Simulation summary

TaK<sub>2</sub>Cl<sub>6</sub> (Fm-3m, cubic), biaxial ε<sub>∥</sub> = +1%, (110) plane by DFT (r2SCAN) => density 3.216 g/cm³, mean distance to the nearest neighbour 2.640 Å, shortest distance from K to its first shell of neighbours 3.468 Å, longest distance from K to its first shell of neighbours 3.525 Å, strain normal to the (110) plane -0.657 % [experimental value: unstrained TaK2Cl6 (phase not stated): density 3.017 g/cm³]
CuLaP (P6<sub>3</sub>/mmc, hexagonal) by DFT (PBEsol) => density 6.682 g/cm³, mean distance to the nearest neighbour 2.576 Å, lattice constant a 3.991 Å, lattice constant c 8.409 Å, mean distance from the Cu site to its 3 nearest neighbours 2.304 Å
Pt<sub>4</sub>VS<sub>3</sub>Se<sub>7</sub> (P3m1, trigonal) by r2SCAN+D3(BJ) => density 8.104 g/cm³, mean distance to the nearest neighbour 2.468 Å, lattice constant a 3.632 Å, lattice constant c 26.55 Å, mean distance from the V site to its 6 nearest neighbours 2.534 Å
SbSiTe3 (Cm, No. 8), Cm order with 63% unlike pairs by r2SCAN+rVV10 => density 5.979 g/cm³, mean distance to the nearest neighbour 2.811 Å, lattice constant a 7.110 Å, lattice constant b 12.22 Å, lattice constant c 10.50 Å, β of the conventional cell 103.3 °
InAg<sub>2</sub>LaO<sub>2</sub>Se<sub>2</sub> (P4mm, tetragonal) by DFT (r2SCAN) => density 7.191 g/cm³, mean distance to the nearest neighbour 2.506 Å, lattice constant a 4.028 Å, lattice constant c 9.383 Å, mean distance from the In site to its 4 nearest neighbours 2.208 Å
InAu<sub>2</sub>Sb (P2<sub>1</sub>/m, monoclinic), P21/m chemical order, 60% hetero-pairs by DFT (r2SCAN) => density 11.90 g/cm³, mean distance to the nearest neighbour 2.810 Å
NiCrYBaO<sub>5</sub> (P4mm, tetragonal) by DFT (r2SCAN) => density 6.090 g/cm³, mean distance to the nearest neighbour 2.047 Å, lattice constant a 3.823 Å, lattice constant c 7.778 Å, mean distance from the Cr site to its 5 nearest neighbours 1.931 Å
SrB<sub>2</sub>S<sub>4</sub> (I4/m, tetragonal) by DFT (r2SCAN) => density 2.882 g/cm³, mean distance to the nearest neighbour 2.087 Å, lattice constant a 7.325 Å, lattice constant c 5.100 Å, shortest distance from Sr to another atom 3.022 Å
ScWO4 (I41/a) by DFT (r2SCAN) => density 7.335 g/cm³, mean distance to the nearest neighbour 1.915 Å, lattice constant a 5.014 Å, lattice constant c 10.55 Å, mean distance from the Sc site to its 8 nearest neighbours 2.240 Å
Sc<sub>2</sub>AgLiSe<sub>4</sub> (I-4, tetragonal) by hybrid DFT (HSE06) => density 3.977 g/cm³, mean distance to the nearest neighbour 2.587 Å, lattice constant a 6.029 Å, lattice constant c 11.96 Å, mean distance from the Sc site to its 4 nearest neighbours 2.569 Å
Sc<sub>3</sub>LaS<sub>6</sub> (Imm2, orthorhombic) by DFT (r2SCAN) => density 3.449 g/cm³, mean distance to the nearest neighbour 2.559 Å, lattice constant a 6.993 Å, lattice constant b 9.701 Å, lattice constant c 6.615 Å, mean distance from the S site to its 3 nearest neighbours 2.576 Å
AgCu2PTe4 (P1) by DFT (r2SCAN) => density 5.993 g/cm³, mean distance to the nearest neighbour 2.559 Å, lattice constant a 7.216 Å, lattice constant b 7.580 Å, lattice constant c 8.516 Å
C<sub>8</sub>H<sub>6</sub>N<sub>2</sub>O<sub>2</sub>Te<sub>4</sub> (P-1, triclinic) by r2SCAN+D3(BJ) => density 3.494 g/cm³, mean distance to the nearest neighbour 1.365 Å, lattice constant a 4.242 Å, lattice constant b 6.834 Å, lattice constant c 11.49 Å, mean distance from the Te site to its first shell of neighbours 2.059 Å
W<sub>4</sub>Mo<sub>5</sub> (P-3m1, trigonal) by DFT (r2SCAN) => density 14.18 g/cm³, mean distance to the nearest neighbour 2.731 Å, lattice constant a 4.478 Å, lattice constant c 8.196 Å, mean distance from the Mo site to its 8 nearest neighbours 2.739 Å
C<sub>10</sub>H<sub>5</sub>ClS<sub>3</sub> (P-1, triclinic) by r2SCAN+D3(BJ) => density 1.701 g/cm³, mean distance to the nearest neighbour 1.292 Å, lattice constant a 3.915 Å, lattice constant b 7.007 Å, lattice constant c 18.39 Å, mean distance from the S site to its first shell of neighbours 1.677 Å
PbMg2SeTe2 (Cm) by DFT (r2SCAN) => density 4.701 g/cm³, mean distance to the nearest neighbour 2.721 Å, lattice constant a 15.38 Å, lattice constant b 4.457 Å, lattice constant c 6.482 Å, β of the conventional cell 110.3 °
rhombohedral AuCu3DyPd (R3m, No. 160) by DFT (PBEsol) => density 11.89 g/cm³, mean distance to the nearest neighbour 2.633 Å, lattice constant a 5.002 Å, lattice constant c 12.69 Å, mean distance from the Pd site to its 16 nearest neighbours 3.005 Å
LaSbS (P4/nmm, tetragonal) by DFT (PBEsol) => density 6.357 g/cm³, mean distance to the nearest neighbour 2.895 Å, lattice constant a 4.146 Å, lattice constant c 8.898 Å, mean distance from the Sb site to its 2 nearest neighbours 2.932 Å
SnBi2PbO6 (R3) by DFT (PBEsol) => density 8.811 g/cm³, mean distance to the nearest neighbour 2.173 Å, lattice constant a 5.954 Å, lattice constant c 30.93 Å, mean distance from the Sn site to its 6 nearest neighbours 2.104 Å
Al<sub>2</sub>K<sub>2</sub>O<sub>2</sub>TeS (Pmm2, orthorhombic) by DFT (r2SCAN) => density 3.022 g/cm³, mean distance to the nearest neighbour 2.198 Å, lattice constant a 3.271 Å, lattice constant b 4.000 Å, lattice constant c 13.60 Å, mean distance from the Al site to its 2 nearest neighbours 1.830 Å
cubic VCaO<sub>3</sub> (Pm-3m, cubic) by DFT (PBEsol) => density 4.314 g/cm³, mean distance to the nearest neighbour 2.040 Å, lattice constant a 3.768 Å, mean distance from the Ca site to its 12 nearest neighbours 2.665 Å [experimental value: a = 3.76 Å (cubic perovskite); VCaO3 (perovskite type, Pnma): density 4.291 g/cm³ (X-ray cell volume)]
PdNi<sub>4</sub>Co<sub>3</sub> (P2/m, monoclinic) by DFT (PBEsol) => density 9.785 g/cm³, mean distance to the nearest neighbour 2.425 Å, lattice constant a 5.009 Å, lattice constant b 3.520 Å, lattice constant c 5.552 Å, β of the conventional cell 116.1 °
Li<sub>3</sub>Na<sub>2</sub>RbP<sub>2</sub> (R-3m, rhombohedral) by DFT (PBEsol) => density 1.942 g/cm³, mean distance to the nearest neighbour 2.664 Å, lattice constant a 5.500 Å, lattice constant c 20.97 Å, mean distance from the Li site to its 2 nearest neighbours 2.386 Å
CaSrSe<sub>4</sub> (Cmmm, orthorhombic) by DFT (PBEsol) => density 4.477 g/cm³, mean distance to the nearest neighbour 2.795 Å